Calculated properties

With r2SCAN, we obtain for SrCuF4 [No. 140] a volumetric mass density of 4.45 g/cc, a formation energy ΔE_cp relative to the most competing phases of -11 meV/atom and a cohesive energy E_c of 4.59 eV per atom.